Computed values

At the DFT-PBEsol level, MgZn2In2Se6 [P1] shows a mass density of 5.030 g/cm³, an average nearest-neighbor distance of 2.484 Å, a unit-cell edge length a of 7.025 Å, a b of 7.026 Å, a cell length c of 7.735 Å and a mean separation ⟨d⟩ between zinc and its 4 closest neighbors of 2.459 Å.
According to DFT-HSE06, Sr3CaCl8 [Pm-3m] has a calculated energy band gap of 6.28 eV.